Calculations on Cs₂Zn₃Al₃P₆ (R32, No. 155) (treated as non-magnetic) with r²SCAN yield a formation energy per atom of -0.58 eV/atom. With PBE, we obtain for Os7IrB2 (P3m1) a density of 20.06 g/cm^3, a cohesive energy per atom of 7.92 eV/atom and a D(EF) of 0.62 per eV per atom. With r²SCAN, we obtain for Li₆MgPb₂ (P3m1, No. 156) a volume per atom of 19.1 Å3/atom. With r²SCAN, we obtain for LiMgNi₂H₆ (P4/mmm, No. 123) a net magnetization of 0.00 μB/atom.